According to HSE06 hybrid DFT, IrCo7Si8 (R3) has a density of states within about 0.4 eV of the Fermi energy of 0.235 states/eV per atom.
At the r²SCAN+SOC level, SrGa2Al (Pnma) shows a density of states within about 0.4 eV of the Fermi energy of 0.288 states/eV per atom.
At the DFT (PBEsol) level, Cr5B6 (Cmmm) shows a density of states within about 0.4 eV of the Fermi energy of 0.654 states/eV per atom.
At the HSE06 hybrid DFT level, H_i⁰ in Y5SnTe4 (I4/m) (periodic cell with 30 atoms) shows a density of states within about 0.4 eV of the Fermi energy of 0.386 states/eV per atom.
According to DFT (PBEsol), Va_Hf⁰ in a sheet of HfVS2Se2 (periodic cell with 36 atoms) has a density of states within about 0.4 eV of the Fermi energy of 0.426 states/eV per atom, a spin polarization near the Fermi level of 31.82 %, a total spin moment ms of the cell of 3.157 μ_B and a max. atomic spin moment ms of 0.682 μ_B.
According to DFT (PBEsol), Ga_Si in W2Si (Fddd) (1 out of 12) has a density of states within about 0.4 eV of the Fermi energy of 0.507 states/eV per atom.
According to r2SCAN meta-GGA, Pt_Ge⁰ (site 3 of 3) in Ca2Pt3AlGe4 (P-4m2) (periodic cell with 30 atoms) has a density of states within about 0.4 eV of the Fermi energy of 0.408 states/eV per atom.
According to N12, YAu2Zn5 (C2/m) has a density of states within about 0.4 eV of the Fermi energy of 0.353 states/eV per atom.
According to r²SCAN+rVV10, Pt_Pd (next to 4 Pd and 8 V) in V2Pd3 (I4/mmm) (1 out of 15) has a density of states within about 0.4 eV of the Fermi energy of 0.912 states/eV per atom.
According to HSE06 hybrid DFT, Va_Cu⁰ in La2PdCuGe2 (P-6m2) (periodic cell with 24 atoms) has a density of states within about 0.4 eV of the Fermi energy of 0.391 states/eV per atom.
At the DFT (PBEsol) level, MnFe3Co10 (Pm) (remark: doubtful) shows a density of states within about 0.4 eV of the Fermi energy of 1.319 states/eV per atom, a spin polarization near the Fermi level of -31.18 %, a max. atomic spin moment ms of 1.670 μ_B and a Mn2Co5–Fe2Co5 mixing energy (R-3m endmembers as reference) of -10.41 meV/atom.
At the r²SCAN+D3(BJ)+SOC level, K_Ba in Ba2ZnAl7 (P-4m2) (1 out of 8) shows a density of states within about 0.4 eV of the Fermi energy of 0.290 states/eV per atom.